DFT results

We ran r2SCAN+rVV10 on rev-vdW-DF2 geometries on an ordered monolayer of the phosphonic acid C6H2F5O3P (R-PO(OH)2 → RPO3H* + ½ H2, R = pentafluorophenyl) on (100) face of bare copper (packing density 2.63 molecules/nm², 1 per supercell) (remark: this kind of calculation missed its lab check; such changes were mostly too negative) and found that its WF shift vs. uncoated substrate is -0.23 eV.
When an ordered monolayer of the thiol C11H22S (R-SH → RS* + H*, R = undec-10-enyl, H* on a surface anion) on pristine m-HfO2(001) (packing density 3.79 molecules/nm², 1 per supercell) is calculated with rev-vdW-DF2 (remark: this kind of calculation missed its lab check; such changes were mostly too negative; the surface may rebuild to a lower form), the work function change upon coating (vacuum level shift, no band bending) is -0.23 eV.
We ran rev-vdW-DF2 on an ordered monolayer of the amine C8H19N (R-NH2 → RNH2*, R = octyl) on bare β-Ga2O3(010) (packing density 1.46 molecules/nm², 1 per supercell) (remark: this kind of calculation missed its lab check; such changes were mostly too negative) and found that its work function change upon coating (vacuum level shift, no band bending) is -1.15 eV.
We ran BEEF-vdW on rev-vdW-DF2 geometries on an ordered monolayer of the sulfonic acid C4H10O3S (R-SO3H → RSO3* + ½ H2, R = butyl) on (111) face of bare aluminum (packing density 4.84 molecules/nm², 1 per supercell) (remark: this kind of calculation missed its lab check; such changes were mostly too negative; a thicker slab binds a little more weakly) and found that its WF shift vs. uncoated substrate is -1.89 eV.
We ran rev-vdW-DF2 on an ordered monolayer of the phosphonic acid C8H19O3P (R-PO(OH)2 → RPO3H* + ½ H2, R = octyl) on (0001) face of bare titanium (packing density 4.49 molecules/nm², 1 per supercell) (remark: this kind of calculation missed its lab check; r2SCAN+rVV10's magnetism here may be an artefact; such changes were mostly too negative; without spin, though the layer may be magnetic) and found that its WF shift vs. uncoated substrate is -2.15 eV.
When an ordered monolayer of the thiol C12H10S (R-SH → RS* + H*, R = biphenyl-4-yl, H* on a surface anion) on clean rutile TiO2(110) slab (packing density 3.49 molecules/nm², 2 per supercell) is calculated with optB88-vdW on rev-vdW-DF2 geometries (remark: this kind of calculation missed its lab check; sensitive to the slab's thickness; such changes were mostly too negative), the work function change upon coating (vacuum level shift, no band bending) is -0.84 eV.
When an ordered monolayer of the phosphonic acid C4H11O3P (R-PO(OH)2 → RPO3H* + ½ H2, R = butyl) on bare θ-TaN(0001), ending in Ta (4.48 molecules per nm², 1 per cell) is calculated with BEEF-vdW on rev-vdW-DF2 geometries (remark: this kind of calculation missed its lab check; such changes were mostly too negative; its size may be too small, as electrons may leak into the layer), the WF shift vs. uncoated substrate is -3.39 eV.
We ran r2SCAN+rVV10 on rev-vdW-DF2 geometries on an ordered monolayer of the sulfonic acid C8H18O3S (R-SO3H → RSO3* + ½ H2, R = octyl) on (110) face of bare tantalum (packing density 4.35 molecules/nm², 1 per supercell) (remark: this kind of calculation missed its lab check; such changes were mostly too negative) and found that its WF shift vs. uncoated substrate is -3.71 eV.
When an ordered monolayer of the amine C12H27N (R-NH2 → RNH2*, R = dodecyl) on uncoated wurtzite-phase ZnO (10-10) (packing density 2.98 molecules/nm², 1 per supercell) is calculated with r2SCAN+rVV10 on rev-vdW-DF2 geometries (remark: this kind of calculation missed its lab check; such changes were mostly too negative), the work function change upon coating (vacuum level shift, no band bending) is -2.03 eV.
We ran r2SCAN+rVV10 on rev-vdW-DF2 geometries on an ordered monolayer of the thiol C12H26S (R-SH → RS* + ½ H2, R = dodecyl) on (0001) face of bare cobalt (packing density 4.76 molecules/nm², 1 per supercell) (remark: this kind of calculation missed its lab check; such changes were mostly too negative) and found that its WF shift vs. uncoated substrate is -1.99 eV.
When an ordered monolayer of the phosphonic acid C4H11O3P (R-PO(OH)2 → RPO3* + H2, R = butyl) on (111) face of bare silver (packing density 3.97 molecules/nm², 2 per supercell) is calculated with optB88-vdW on rev-vdW-DF2 geometries (remark: this kind of calculation missed its lab check; such changes were mostly too negative; noisy by about 0.05 eV), the WF shift vs. uncoated substrate is 0.57 eV.
We ran BEEF-vdW on rev-vdW-DF2 geometries on an ordered monolayer of the thiol C7H8S (R-SH → RS* + ½ H2, R = benzyl) on pristine TiN(100) (packing density 4.48 molecules/nm², 2 per supercell) (remark: this kind of calculation missed its lab check; such changes were mostly too negative) and found that its WF shift vs. uncoated substrate is 1.32 eV.
We ran rev-vdW-DF2 on an ordered monolayer of the thiol C12H23F3S (R-SH → RS* + ½ H2, R = 12,12,12-trifluorododecyl) on pristine RuAl(110) (packing density 3.99 molecules/nm², 1 per supercell) (remark: this kind of calculation missed its lab check; r2SCAN+rVV10's magnetism here may be an artefact; such changes were mostly too negative) and found that its WF shift vs. uncoated substrate is -0.03 eV.
We ran BEEF-vdW on rev-vdW-DF2 geometries on an ordered monolayer of the carboxylic acid C12H25NO2 (R-COOH → RCOO* + H*, R = 11-aminoundecyl, H* on a surface anion) on bare AlN(10-10) (4.32 molecules per nm², 2 per cell) (remark: this kind of calculation missed its lab check; such changes were mostly too negative) and found that its work function change upon coating (vacuum level shift, no band bending) is -0.80 eV.
We ran optB88-vdW on rev-vdW-DF2 geometries on an ordered monolayer of C6H6O (R-OH → RO* + H*, R = phenyl, H* on a surface anion) on bare monoclinic WO3(001) (3.69 molecules per nm², 2 per cell) (remark: this kind of calculation missed its lab check; such changes were mostly too negative; protons moved, so the layer isn't quite the equation's product) and found that its work function change upon coating (vacuum level shift, no band bending) is -1.30 eV.
When an ordered monolayer of the sulfonic acid C6H6O3S (R-SO3H → RSO3* + H*, R = phenyl, H* on a surface anion) on clean rutile SnO2(110) slab (packing density 2.33 molecules/nm², 1 per supercell) is calculated with optB88-vdW on rev-vdW-DF2 geometries (remark: this kind of calculation missed its lab check; sensitive to the slab's thickness; such changes were mostly too negative), the work function change upon coating (vacuum level shift, no band bending) is -1.42 eV.
When an ordered monolayer of the alcohol C8H18O (R-OH → RO* + H*, R = octyl, H* on a surface anion) on bare RuO2(110) (5.1 molecules per nm², 2 per cell) is calculated with optB88-vdW on rev-vdW-DF2 geometries (remark: this kind of calculation missed its lab check; r2SCAN+rVV10's magnetism here may be an artefact; such changes were mostly too negative; noisy by about 0.05 eV; protons moved, so the layer isn't quite the equation's product; without spin, though the layer may be magnetic), the WF shift vs. uncoated substrate is -1.37 eV.
When an ordered monolayer of the alkyne C12H5F17 (C-H* + R-C≡CH → C-CH=CHR*, R = 1H,1H,2H,2H-perfluorodecyl) on diamond(111), with one H on each top C atom (3.04 molecules per nm², 1 per cell) is calculated with rev-vdW-DF2 (remark: this kind of calculation missed its lab check; such changes were mostly too negative), the work function change upon coating (vacuum level shift, no band bending) is 0.52 eV.
We ran optB88-vdW on rev-vdW-DF2 geometries on an ordered monolayer of the carboxylic acid C9H18O2 (R-COOH → RCOO* + ½ H2, R = octyl) on bare Ir(111) (3.93 molecules per nm², 1 per cell) (remark: this kind of calculation missed its lab check; such changes were mostly too negative; noisy by about 0.05 eV) and found that its WF shift vs. uncoated substrate is -2.04 eV.
When an ordered monolayer of the phosphonic acid C18H39O3P (R-PO(OH)2 → RPO3H* + ½ H2, R = octadecyl) on (111) face of bare rhodium (packing density 3.22 molecules/nm², 1 per supercell) is calculated with rev-vdW-DF2 (remark: this kind of calculation missed its lab check; such changes were mostly too negative), the WF shift vs. uncoated substrate is -1.66 eV.
We ran r2SCAN+rVV10 on rev-vdW-DF2 geometries on an ordered monolayer of the sulfonic acid C18H38O3S (R-SO3H → RSO3* + H*, R = octadecyl, H* on a surface anion) on bare tetragonal SrTiO3(001), TiO2-ended (packing density 4.95 molecules/nm², 3 per supercell) (remark: this kind of calculation missed its lab check; such changes were mostly too negative) and found that its work function change upon coating (vacuum level shift, no band bending) is -0.28 eV.
When an ordered monolayer of the carboxylic acid C12H24O3 (R-COOH → RCOO* + ½ H2, R = 11-hydroxyundecyl) on (110) face of bare tungsten (packing density 4.04 molecules/nm², 2 per supercell) is calculated with optB88-vdW on rev-vdW-DF2 geometries (remark: this kind of calculation missed its lab check; such changes were mostly too negative; noisy by about 0.05 eV; a carboxylate has bent over, and binds through its carbon too), the WF shift vs. uncoated substrate is -1.96 eV.
We ran r2SCAN+rVV10 on rev-vdW-DF2 geometries on an ordered monolayer of the thiol C6H5F9S (R-SH → RS* + H*, R = 1H,1H,2H,2H-perfluorohexyl, H* on a surface anion) on pristine GaN(10-10) (packing density 2.03 molecules/nm², 1 per supercell) (remark: this kind of calculation missed its lab check; such changes were mostly too negative) and found that its work function change upon coating (vacuum level shift, no band bending) is 0.67 eV.
When an ordered monolayer of the phosphonic acid C8H19O3P (R-PO(OH)2 → RPO3H* + H*, R = octyl, H* on a surface anion) on bare rutile GeO2(110) (4.2 molecules per nm², 3 per cell) is calculated with rev-vdW-DF2 (remark: this kind of calculation missed its lab check; sensitive to the slab's thickness; such changes were mostly too negative; not every molecule is bonded to the surface; a proton has passed between the heads, so the equation gives their average form), the work function change upon coating (vacuum level shift, no band bending) is -2.41 eV.
When an ordered monolayer of the phosphonic acid C2H7O3P (R-PO(OH)2 → RPO3H* + ½ H2, R = ethyl) on (111) face of bare platinum (packing density 4.28 molecules/nm², 2 per supercell) is calculated with r2SCAN+rVV10 on rev-vdW-DF2 geometries (remark: this kind of calculation missed its lab check; such changes were mostly too negative), the WF shift vs. uncoated substrate is -2.05 eV.
When an ordered monolayer of the alcohol C4H10O (R-OH → RO* + H*, R = butyl, H* on a surface anion) on adsorbate-free hexagonal-phase La2O3(0001) (packing density 4.99 molecules/nm², 2 per supercell) is calculated with r2SCAN+rVV10 on rev-vdW-DF2 geometries (remark: this kind of calculation missed its lab check; such changes were mostly too negative; includes a rearrangement of the surface), the work function change upon coating (vacuum level shift, no band bending) is -0.79 eV.
When an ordered monolayer of the carboxylic acid C7HF5O2 (R-COOH → RCOO* + ½ H2, R = pentafluorophenyl) on (111) face of bare gold (packing density 3.43 molecules/nm², 2 per supercell) is calculated with BEEF-vdW on rev-vdW-DF2 geometries (remark: this kind of calculation missed its lab check; such changes were mostly too negative; without the herringbone reconstruction), the WF shift vs. uncoated substrate is 1.09 eV.
We ran optB88-vdW on rev-vdW-DF2 geometries on an ordered monolayer of the silanetriol C6H3F5O3Si (O-H* + R-Si(OH)3 → O-Si(OH)2R* + H2O, R = pentafluorophenyl) on OH-saturated 4H-SiC(0001), each outermost Si carrying one OH (packing density 3.05 molecules/nm², 1 per supercell) (remark: this kind of calculation missed its lab check; on the hexagonally stacked one of this polytype's two terraces; such changes were mostly too negative; the silanes aren't cross-linked; the uncoated slab has two close forms, which differ in work function) and found that its work function change upon coating (vacuum level shift, no band bending) is 0.83 eV.
When an ordered monolayer of the phosphonic acid C11H23O3P (R-PO(OH)2 → RPO3H* + ½ H2, R = undec-10-enyl) on (111) face of bare nickel (packing density 3.85 molecules/nm², 1 per supercell) is calculated with BEEF-vdW on rev-vdW-DF2 geometries (remark: this kind of calculation missed its lab check; such changes were mostly too negative), the WF shift vs. uncoated substrate is -0.71 eV.
We ran rev-vdW-DF2 on an ordered monolayer of the sulfonic acid C12H26O3S (R-SO3H → RSO3* + ½ H2, R = dodecyl) on pristine NiAl(110) (packing density 4.33 molecules/nm², 1 per supercell) (remark: this kind of calculation missed its lab check; such changes were mostly too negative) and found that its WF shift vs. uncoated substrate is -1.40 eV.